Q: What does HSE give for scheelite-type strontium molybdate(VI) (No. 88) (remark: doubtful: it includes the strain energy of another functional's geometry)?
A: The formation energy is -2.57 eV per atom.
As measured, it has a formation enthalpy of -1559 kJ/mol (tetragonal).

Task: estimate the r²SCAN result for Zn₃AuCa (No. 107).
Answer: lowest optical phonon at the zone centre (negative if imaginary) 70.69 cm⁻¹

Q: What does GGA-PBEsol give for CuGe (No. 198)?
A: The formation energy is 0.17 eV per atom.

Q: What does GGA-PBEsol give for Ni₃Pt₂Co₃ (No. 166)?
A: The volume is 11.9 Å³ per atom.